Ca2FeO3Br [P4/nmm]; r2SCAN+U+rVV10; maximum sphere-projected spin moment 3.76 μB
Zr5Mn4Pd [P4/mmm]; r²SCAN; maximum sphere-projected spin moment 3.72 μB
CaLaCr2O6 [Pmn21]; r2SCAN+U; maximum sphere-projected spin moment 2.24 μB; min E(other magnetic orders) − min E(altermagnetic orders) -5.0 meV per magnetic atom
Ra2Fe(HP2O7)(P2O7) [P1]; r2SCAN+U; maximum sphere-projected spin moment 4.07 μB
Ti4VO8 [P1]; r2SCAN+U; maximum sphere-projected spin moment 1.87 μB
KTiCl3 [P1]; r2SCAN+U+rVV10; maximum sphere-projected spin moment 1.52 μB
UIrGa [P-62m]; r²SCAN; maximum sphere-projected spin moment 1.91 μB
CuSiO3·H2O [R-3]; r2SCAN+U; maximum sphere-projected spin moment 0.74 μB
Sc2Cr2C3 [C2/m]; r²SCAN; maximum sphere-projected spin moment 0.41 μB
τ1-Fe3Al3Si2; r²SCAN; maximum sphere-projected spin moment 1.63 μB
BaYCuFeO5 [P4mm]; r2SCAN+U; maximum sphere-projected spin moment 3.71 μB
SrMoF5 [C2/c]; r2SCAN+U; maximum sphere-projected spin moment 1.71 μB; avg. spin splitting (VBM − 1 eV to VBM) 0.009 eV; mean spin-splitting energy over the first 1 eV of the unoccupied bands 0.014 eV; min E(other magnetic orders) − min E(altermagnetic orders) 0.0 meV per magnetic atom
Cu2UO2(PO4)2 [C2/m]; r2SCAN+U; maximum sphere-projected spin moment 0.75 μB; min E(other magnetic orders) − min E(altermagnetic orders) -6.0 meV per magnetic atom
Ce4B2N5 [C2/m]; r²SCAN; maximum sphere-projected spin moment 0.70 μB
BiMn2O5 [Pbam]; r2SCAN+U; maximum sphere-projected spin moment 3.30 μB; min E(other magnetic orders) − min E(altermagnetic orders) -3.4 meV per magnetic atom
Rh2Pt3 [I4/mmm]; r²SCAN; maximum sphere-projected spin moment 0.74 μB